Simulation summary

Formula & Space group & Functional & Computed onset above band gap [eV] & Onset of direct absorption at 10 per μm [eV] & Direct absorption at 589 nm [per μm] & Efficiency of an ideal solar cell 0.5 μm thick by direct absorption [%] \\
\hline
BaPoO3 & P2_1/m & r2SCAN shifted to the HSE06 gap & 0.04 & 3.88 & 0.00 & 12.6 \\
Tl2Ag2USe4 & C2/m & r2SCAN+rVV10 shifted to the HSE06 gap & 0.09 & 2.47 & 3.3 & 26.0 \\